Calculations on an O atom (bonded to 1 In, 1 Ga and 2 Zn; 3.54 Å from the defect) at interstitial H (charge -1; as H on metal; nearest metals Ga at 1.6 Å, Zn at 1.8 Å, Zn at 2.9 Å, Zn at 3.2 Å and Zn at 3.3 Å) in InGaZnO4 in the amorphous state with r²SCAN (remark: not checked against measurements; a learned potential made the glass; the structure isn't a minimum in HSE06; usually not the lowest form at this charge; without the cell's charged background, about 0.2 eV higher per unit of positive charge; with the core hole its sign may differ) yield an O 1s binding energy shift in the initial-state approximation, relative to the O mean in the pristine film of -0.09 eV and an O 1s BE shift (initial state only, same atom, defective minus pristine) of -0.11 eV.

With r²SCAN, we obtain for an O atom (bonded to 2 Ga and 1 Zn; 3.94 Å from the defect) at interstitial H (charge +1; as a hydroxyl; nearest metals Ga at 2.3 Å, Zn at 2.4 Å, Ga at 3.3 Å, Zn at 3.3 Å and Zn at 3.4 Å) in In-Ga-Zn oxide (amorphous, 1:3:2 metal atomic ratio) (remark: not checked against measurements; a learned potential made the glass; without the cell's charged background, about 0.2 eV higher per unit of positive charge; with the core hole its sign may differ) an O 1s binding energy shift in the initial-state approximation, relative to the O mean in the pristine film of 0.42 eV and an O 1s BE shift (initial state only, same atom, defective minus pristine) of 0.24 eV.

Calculations on an O atom (bonded to 3 Ga; 3.23 Å from the defect) at interstitial H (charge -1; as H on metal; nearest metals Ga at 1.6 Å, Zn at 1.8 Å, Ga at 2.9 Å, Ga at 3.2 Å and Zn at 3.2 Å) in Ga-Zn-O in the amorphous phase (Ga:Zn at. ratio 2:1) with r²SCAN (remark: not checked against measurements; a learned potential made the glass; usually not the lowest form at this charge; includes a lasting rearrangement of the glass; without the cell's charged background, about 0.2 eV higher per unit of positive charge; with the core hole its sign may differ) yield an O 1s binding energy shift in the initial-state approximation, relative to the O mean in the pristine film of 0.78 eV and an O 1s BE shift (initial state only, same atom, defective minus pristine) of -0.15 eV.

With r²SCAN, we obtain for an O atom (bonded to 3 In and 1 Zn; 3.35 Å from the defect) at an O vacancy (charge 0; the missing O was bonded to 2 In, 1 Ga and 1 Zn; nearest metals Zn at 1.4 Å, In at 2.3 Å, In at 2.4 Å, Ga at 2.4 Å and Zn at 3.5 Å) in In-Ga-Zn oxide (amorphous, 2:1:1 metal atomic ratio) (remark: not checked against measurements; a learned potential made the glass; it may ionize in a larger cell; with the core hole its sign may differ) an O 1s binding energy shift in the initial-state approximation, relative to the O mean in the pristine film of 0.15 eV and an O 1s BE shift (initial state only, same atom, defective minus pristine) of -0.09 eV.